{"compound": "the aqueous cleavage of the Mo-O bond of MoO2(OH)-OMoO2OH (a cluster model of MoO3) by H2PO4⁻", "system": "3 further explicit waters, etchant at 1 mol/L, a path on which the metal first binds the new group", "method": "LC-ωPBE-D3(BJ)/SMD//B3LYP-D4", "remark": "this method missed its lab check; includes the metal's uptake of water; the metal may hold too few waters; forms with a further bridge, which can be much lower, were left out", "Gibbs free energy of the first intermediate (bond intact, new non-water ligand on the metal) relative to the separated reactants at 25 °C [kJ/mol]": -46.3, "relative Gibbs energy of TS2 (hydrogen transfer, 25 °C, separated reactants as zero) [kJ/mol]": -13.9, "Gibbs free energy of the second intermediate (bond intact, new non-water ligand on the metal) relative to the separated reactants at 25 °C [kJ/mol]": -37.9, "Gibbs free energy change from the isolated reactants to transition state 3 (molybdenum–oxygen bond scission) at 25 °C [kJ/mol]": -12.4}
{"compound": "Si(OSiH3)2F–OSiH3 + H3O⁺(aq) (Si–O acid hydrolysis, SiO2 cluster model)", "system": "microsolvated by 3 extra waters, 1 mol/L etchant, associative route", "method": "ωB97M-V/SMD//B3LYP-D4", "remark": "this method missed its lab check; probably too high, as the hydronium must stay beside the bond", "Gibbs energy change from the separated reactants to the first intermediate (adduct) at 25 °C [kJ/mol]": 73.4, "Gibbs energy ΔG at 25 °C of transition state 2 (2 hydrogen transfers) referenced to infinitely separated reactants [kJ/mol]": 91.4, "second-intermediate free energy referenced to the free reactants (adduct, 25 °C) [kJ/mol]": 81.5, "G(INT3, adduct) − G(separated reactants) at 25 °C [kJ/mol]": 82.3}